Computed values

* polar orthorhombic hafnium(IV) oxide [Pca2_1], point defect N_O, charge 0, spin 1/2, on the O site with 3 Hf at a mean 2.10 Å, about C1 symmetry, nucleus: Hf with 6 O at 2.04 to 2.27 Å and 1 N at 2.18 Å, 2.18 Å from the atom with the most spin: HSE06 (remark: the electron may be partly the host's own; the isotropic part lacks core polarization) ¹⁷⁷Hf HFC principal value A_ii (lowest in magnitude) -20.2 MHz, ¹⁷⁷Hf HFC principal value A_ii (second largest in magnitude) -20.8 MHz, hafnium-177 hyperfine interaction tensor eigenvalue farthest from zero -21.9 MHz